Calculated properties

Ir₄Nb₅Rh in P4/mmm, tetragonal by PET-MAD-S 1.6 (machine-learned potential) -> volume 16 Å³/atom
ClCuH₃N in I2₁3, cubic, point defect N_Cl⁰, calculated in a cell of 48 atoms by GGA-PBEsol -> total magnetic moment per cell 2 μB, largest single-site spin moment (m_max) 1.026 μB
PdRh₈ in I4/mmm, tetragonal, (100)-oriented surface, 8.0 Å thick by MVS -> workfunction 4.3 eV
GaNiRuV in I4̄m2, tetragonal by MACE-MPA-0 (machine-learned potential) -> min. optical phonon freq. at Γ (imag. as negative) 135.9 cm^-1
Al5P2AsSb2 in R3m by GGA-PBEsol (remark: without LO-TO splitting) -> top zone-centre optical mode 436 cm^-1
AgLa₂Ni₄P₃ in P4̄m2, tetragonal, point defect Va_Ni⁰ (site 1 of 3), calculated in a cell of 30 atoms by r²SCAN -> density of states within about 0.4 eV of the Fermi energy 0.498 states/eV per atom
BaCu₂Te₂ in Pnma, orthorhombic, (010)-oriented surface, 4.4 Å thick by HSE -> E_vac − E_CBM 2.3 eV
BaHg2 in Imma, Au substituting for Hg, 1 in 16 by LDA (remark: doubtful: it includes the strain energy of another functional's geometry) -> energy of substitution -0.5 eV
ScAgF4 in P21/c, (010) surface, 10.3 Å film by GGA-PBEsol -> ionization energy 6.5 eV
FeHf₄ in I4/m, tetragonal, (100)-oriented surface, 7.7 Å thick by r2SCAN+rVV10 -> workfunction 3.6 eV
Sn3Ge2Se10 in P-1, neutral Se vacancy (site 4 of 5), 30-atom cell by optB88-vdW -> calculated energy separation between the highest filled and lowest empty states 0.000 eV
cadmium stannate in Pbam, orthorhombic, point defect Va_Sn⁰, relative to the pure elements, supercell of 28 atoms by GGA-PBEsol -> defect formation energy 11.0 eV